First-principles data

r2SCAN predicts that a silver-on-gold substitution (site 4 of 4) in triclinic Ca3Au8Si3 (space group P-1) (1 out of 16) has an average DOS within approximately ±0.4 eV of the Fermi level of 0.344 states/eV per atom.